Computed values

r2SCAN+rVV10 gives PtSeTe on GaS a binding energy of 12.9 meV/Å², a spacing of 3.70 Å and an interface dipole of 0.0387 eV.
r2SCAN+rVV10 gives the 2D heterostructure HfSSe/PdS₂ a binding energy of 14.8 meV/Å², a spacing of 3.24 Å and an interface dipole of 0.0664 eV.
r2SCAN+rVV10 gives the 2D heterostructure Bi₂Te₂S/GeH a binding energy of 8.82 meV/Å², a spacing of 2.84 Å and an interface dipole of -0.00130 eV.
r2SCAN+rVV10 gives MoSeTe on MoSi2N4 a binding energy of 19.0 meV/Å², a spacing of 3.63 Å and an interface dipole of 0.128 eV.